We ran r²SCAN+rVV10 on Cd₁₄GeTe₁₆ (P4̄2m) and found that its modulus of rigidity (G) is 13 GPa and its Young's modulus (Y) is 36 GPa.
We ran r2SCAN meta-GGA on W₂Zr₅Sc₄C₈ (C2/m) and found that its modulus of rigidity (G) is 88 GPa and its Young's modulus (Y) is 214 GPa.
We ran r2SCAN meta-GGA on CdMgSr₂As₂Se (P6₃mc) and found that its modulus of rigidity (G) is 33 GPa and its Young's modulus (Y) is 81 GPa.
We ran r2SCAN meta-GGA on Na2Mo2O7 (Cmce) and found that its modulus of rigidity (G) is 27 GPa and its Young's modulus (Y) is 68 GPa.
When ordered Zr₀.₇₅Ti₀.₂₅C (Pm3̄m) is calculated with r2SCAN meta-GGA, the modulus of rigidity (G) is 173 GPa and the Young's modulus (Y) is 416 GPa.
When CaLaAlHfO6 (Pc) is calculated with r2SCAN meta-GGA, the modulus of rigidity (G) is 100 GPa and the Young's modulus (Y) is 254 GPa.
We ran r2SCAN meta-GGA on Pd₃IrSb₄ (P3̄m1) and found that its modulus of rigidity (G) is 35 GPa and its Young's modulus (Y) is 97 GPa.
When Ca2GaNbO6 (P21/c) is calculated with r2SCAN meta-GGA, the modulus of rigidity (G) is 96 GPa and the Young's modulus (Y) is 244 GPa.
When tetragonal scheelite VBiO₄ (I4₁/a) is calculated with r2SCAN meta-GGA, the modulus of rigidity (G) is 47 GPa and the Young's modulus (Y) is 126 GPa.
When IrOs (R3̄m) is calculated with r2SCAN meta-GGA, the modulus of rigidity (G) is 278 GPa and the Young's modulus (Y) is 678 GPa.
We ran r2SCAN meta-GGA on Mg2NiH4 (C2/c) and found that its modulus of rigidity (G) is 41 GPa and its Young's modulus (Y) is 99 GPa.
We ran r2SCAN meta-GGA on V₂HgTeO₈ (P2₁/c) and found that its modulus of rigidity (G) is 15 GPa and its Young's modulus (Y) is 38 GPa.
When Hf₂NaN₃ (P3̄m1) is calculated with r2SCAN meta-GGA, the modulus of rigidity (G) is 95 GPa and the Young's modulus (Y) is 234 GPa.
When MnAl2Si (P63/mmc) is calculated with r2SCAN meta-GGA, the modulus of rigidity (G) is 85 GPa and the Young's modulus (Y) is 210 GPa.
When GaPt₂Si (Pmn2₁) is calculated with r2SCAN meta-GGA, the modulus of rigidity (G) is 70 GPa and the Young's modulus (Y) is 185 GPa.
When Ta₃Ca₂RbO₁₀ (P2₁/c) is calculated with r2SCAN meta-GGA, the modulus of rigidity (G) is 43 GPa and the Young's modulus (Y) is 112 GPa.
When Cr₂AlCoCa₂O₈ (P2₁/c) is calculated with r2SCAN meta-GGA, the modulus of rigidity (G) is 121 GPa and the Young's modulus (Y) is 301 GPa.
We ran r2SCAN meta-GGA on Al₄RuCo₃ (Im3̄m) and found that its modulus of rigidity (G) is 142 GPa and its Young's modulus (Y) is 346 GPa.
We ran r²SCAN+rVV10 on AgYCa₂AsBr₅ (R3̄m) and found that its modulus of rigidity (G) is 12 GPa and its Young's modulus (Y) is 31 GPa.
We ran r2SCAN meta-GGA on SiO(SO4) (C2/c) and found that its modulus of rigidity (G) is 79 GPa and its Young's modulus (Y) is 198 GPa.
We ran r2SCAN meta-GGA on Na2Pb2TeSe2 (R-3m) and found that its modulus of rigidity (G) is 19 GPa and its Young's modulus (Y) is 49 GPa.
When IrO₂H (R3̄m) is calculated with r2SCAN meta-GGA, the modulus of rigidity (G) is 66 GPa and the Young's modulus (Y) is 182 GPa.
When AlGaO₃ (R32) is calculated with r2SCAN meta-GGA, the modulus of rigidity (G) is 129 GPa and the Young's modulus (Y) is 330 GPa.
When Th₁₆Ni₁₅LiN₃₂ (I4/m) is calculated with r2SCAN meta-GGA, the modulus of rigidity (G) is 91 GPa and the Young's modulus (Y) is 234 GPa.
When SrBa₂Li₆Te₆ (R3̄) is calculated with r²SCAN+rVV10, the modulus of rigidity (G) is 19 GPa and the Young's modulus (Y) is 47 GPa.
When Al₄Ga₂AuCu₅O₁₂ (P2/m) is calculated with r2SCAN meta-GGA, the modulus of rigidity (G) is 80 GPa and the Young's modulus (Y) is 211 GPa.
We ran r²SCAN+D4 on TiAlTe₃Cl (P2/m) and found that its modulus of rigidity (G) is 11 GPa and its Young's modulus (Y) is 27 GPa.
We ran r2SCAN meta-GGA on PtPd₆CuS₈ (P4̄) and found that its modulus of rigidity (G) is 36 GPa and its Young's modulus (Y) is 99 GPa.
We ran r2SCAN meta-GGA on AlCuBa (P2₁3) and found that its modulus of rigidity (G) is 19 GPa and its Young's modulus (Y) is 50 GPa.
When ZnRh₂Ge (Fm3̄m) is calculated with r2SCAN meta-GGA, the modulus of rigidity (G) is 67 GPa and the Young's modulus (Y) is 181 GPa.
We ran r2SCAN meta-GGA on ZrAs2 (Pnma) and found that its modulus of rigidity (G) is 76 GPa and its Young's modulus (Y) is 188 GPa.
We ran r2SCAN meta-GGA on ThCu₂Se₃ (Cmcm) and found that its modulus of rigidity (G) is 26 GPa and its Young's modulus (Y) is 70 GPa.